Computed values

Ba2PCl (R-3m), -1.5% biaxial strain in the (10-10) plane; AM05; strain energy per atom 2.722 meV atom⁻¹; average in-plane stress (σ<sub>xx</sub> + σ<sub>yy</sub>)/2 (tensile > 0) -0.848 GPa
SnRuSr<sub>2</sub>O<sub>6</sub> (#87), +0.5% strain applied along the [001] axis; MACE-MPA-0 (machine-learned potential); strain energy per atom 0.181 meV atom⁻¹; uniaxial stress (tension positive) 0.876 GPa
Fe<sub>2</sub>SrP<sub>4</sub>O<sub>14</sub> (#2), biaxially strained by +3% in the (001) plane; DFT-PBEsol (remark: not the ground state; doubtful); strain energy per atom 9.320 meV atom⁻¹
Ga2PAs (Cm), +3% biaxial strain in the (001) plane; DFT-PBE; strain energy per atom 15.69 meV atom⁻¹; average in-plane stress (σ<sub>xx</sub> + σ<sub>yy</sub>)/2 (tensile > 0) 3.719 GPa
defect chalcopyrite cadmium selenogallate (#82), (001) plane strained biaxially by +4.5%, remaining dimensions unchanged; DFT (LDA); strain energy per atom 24.22 meV atom⁻¹; average in-plane stress (σ<sub>xx</sub> + σ<sub>yy</sub>)/2 (tensile > 0) 3.182 GPa
SrCd2As2 (P-3m1), +3% uniaxial strain along [1-100]; DFT-PBEsol; strain energy per atom 5.780 meV atom⁻¹; uniaxial stress (tension positive) 2.563 GPa
ordered AlP<sub>0.5</sub>As<sub>0.5</sub> (#160), biaxially strained by +2% in the (0001) plane; DFT-PBEsol; strain energy per atom 8.861 meV atom⁻¹; average in-plane stress (σ<sub>xx</sub> + σ<sub>yy</sub>)/2 (tensile > 0) 3.240 GPa
SnPbSe<sub>2</sub> (#166), +3.6% strain applied along the [11-20] axis; DFT-PBEsol; strain energy per atom 6.415 meV atom⁻¹; uniaxial stress (tension positive) 2.113 GPa
Zn<sub>6</sub>S<sub>2</sub>Se<sub>3</sub>Te (#8), -2.4% strain applied along the [010] axis; Stillinger-Weber (force field); strain energy per atom 3.977 meV atom⁻¹; uniaxial stress (tension positive) -2.311 GPa
FeCdTe<sub>2</sub> (#115), (001) plane strained biaxially by +3%, remaining dimensions unchanged; MACE-MPA-0 (machine-learned potential); strain energy per atom 15.61 meV atom⁻¹; average in-plane stress (σ<sub>xx</sub> + σ<sub>yy</sub>)/2 (tensile > 0) 2.450 GPa
Al<sub>2</sub>YN<sub>3</sub> (#36), +1% strain applied along the [010] axis; SevenNet-0+D3(BJ) (machine-learned potential); strain energy per atom 0.588 meV atom⁻¹; uniaxial stress (tension positive) 1.534 GPa
Sn<sub>2</sub>Na<sub>6</sub>S<sub>7</sub> (#15), biaxially strained by -2.25% in the (100) plane; DFT-PBE; strain energy per atom 2.493 meV atom⁻¹; average in-plane stress (σ<sub>xx</sub> + σ<sub>yy</sub>)/2 (tensile > 0) -0.701 GPa